Simulation summary

orthorhombic ordered Zr₀.₅Ti₀.₅O₂ (Pmc2₁), neutral Ti-on-Zr antisite, 24-atom supercell, elemental reference states
functional: PBEsol
formation energy: 0.60 eV

molybdenum ditelluride, neutral Te-site vacancy in a sheet, 36-atom supercell, Mo-rich conditions
functional: PBEsol
formation energy: 2.10 eV